Simulation summary

formula; symmetry; case; theory; ionization potential (IP) [eV]
(010)-oriented orthorhombic Ag2GeSTe2 surface; Cmc21; 7.3-Å-thick slab; r2SCAN meta-GGA; 5.4
CdZnO2; Pna21; (010) surface, 6.9 Å film; HSEsol; 6.7